{"compound": "ZrVC2", "space_group": "R-3m", "method": "DFT (r2SCAN)", "density of states within about 0.2 eV of the Fermi level [states/eV per atom]": 0.437, "mean Fermi velocity [10⁵ m/s]": 4.145}
{"compound": "orthorhombic iridium molybdenum oxide (IrMoO₅)", "space_group": "No. 38", "system": "+1.2% biaxial strain in the (001) plane", "method": "DFT-PBEsol", "density of states within about 0.2 eV of the Fermi level [states/eV per atom]": 0.287, "energy relative to the unstrained cell [meV/atom]": 6.061, "mean in-plane stress, positive in tension [GPa]": 6.452}